First-principles data

optB88-vdW//rev-vdW-DF2 predicts that N2O* → NO* + N* on Ir(111) precovered with 9.7 O/nm² (1.03 nm² cell) (remark: the same calculation in rev-vdW-DF2 missed its lab check on clean surfaces' barriers; the layer rearranges into a higher form than its reference, and a lower one may exist; the search may have missed a lower arrangement of the layer; it binds differently on the clean surface) has a transition-state destabilization relative to the clean surface, both energies referenced to the gas (positive = less stable) of 1.41 eV. RPBE//rev-vdW-DF2 predicts that CH3CH(CH3)OH(a) → CH3CH(CH3)O(a) + H(a) on Ru(0001) precovered with 0.6 p-cymene/nm² (1.59 nm² cell, cymene: p-cymene) (remark: the clean surface's cell may differ in width) has a transition-state destabilization relative to the clean surface, both energies referenced to the gas (positive = less stable) of 0.06 eV.